Calculated properties

compound	system	theory	remark	electron-impact ionisation rate coefficient for Maxwellian electrons at kT = 2 eV [m³/s]	electron-impact ionisation rate coefficient for Maxwellian electrons at kT = 3 eV [m³/s]	electron-impact ionisation rate coefficient for Maxwellian electrons at kT = 5 eV [m³/s]	electron-impact ionisation rate coefficient for Maxwellian electrons at kT = 10 eV [m³/s]
gaseous WF5(SH)	name: pentafluoro(sulfanyl)tungsten	binary-encounter-Bethe (BEB) theory on Hartree-Fock orbitals with an ωB97M-V threshold	not checked against measurements; Hartree-Fock's electronic state may differ from DFT's	8.8e-17	8.8e-16	7.3e-15	5e-14
gaseous ZrCl4(OH2)	name: aquatetrachlorozirconium	binary-encounter-Bethe (BEB) theory on Hartree-Fock orbitals with an ωB97M-V threshold	not checked against measurements; Hartree-Fock's electronic state may differ from DFT's	2.6e-16	2.7e-15	2.1e-14	1.2e-13